Computed values

Calculations on monoclinic BiSr3Ba3Sb2Cl3 (#8) with GGA-PBEsol yield a longitudinal acoustic velocity (polycrystalline average) of 2.756 km/s, a transverse acoustic velocity v_T in polycrystalline form of 1.479 km/s and an elastic-constant Debye temperature T_D of 148.9 K. With GGA-PBEsol, we obtain for C on the N site (site 1 of 2) in orthorhombic Al4N3P (#36) (1 in 18) a substitutional energy of 3.7 eV. With r²SCAN, we obtain for the (100) surface of tetragonal TlS (I4/mcm) (3.8 Å film) a CBM depth below vacuum of 4.3 eV. With r²SCAN, we obtain for Nb on the Cu site in chalcopyrite CuBS2 (1 in 10) a unit-cell parameter a of 5.007 Å, a c lattice constant of 9.109 Å, an average of the 4 shortest interatomic distances from the doping site of 2.348 Å and a change in average atomic volume of 1.512 %.